Calculated properties

| Crystal | Symmetry | Case | Method | Remark | Result |
|---|---|---|---|---|---|
| (001) rock-salt yttrium antimonide surface | - | 9.2-Å-thick slab | HSE12 | - | E_vac − E_F 4.0 eV |
| HfTa3C2As2 | P3m1 | neutral C vacancy (next to 6 Ta), 32-atom cell, from the pure elements | HSE06 hybrid DFT | doubtful: it includes the strain energy of another functional's geometry | energy of formation 2.2 eV |